First-principles data

| Formula | Case | Theory | Remark | log10 of the relative uptake rate on W(110) versus Si3N4 at 150 °C | log10 of the relative uptake rate on W(110) versus Si3N4 at 250 °C | log10 of the relative uptake rate on W(110) versus Si3N4 at 350 °C |
|---|---|---|---|---|---|---|
| clean W(110) vs. a-Si3N4 bearing 4.3 NH2/nm² and 4.3 NH/nm² | initial uptake of tetrakis(dimethylamido)hafnium after the inhibitor 1,3-dimethylimidazol-2-ylidene (100 Pa; a full layer wherever it stays), precursor at 10 Pa | transition-state theory on r²SCAN+rVV10 (no better than guessing on published processes) | this method missed its lab check on sticking probabilities; first steps on ideal surfaces, not a film's selectivity; one patch of a glass that a learned potential made; the slab has a lower form; this approach missed its lab check on selectivity; uptake on W(110) is rough | -19.3 | -16.0 | -13.5 |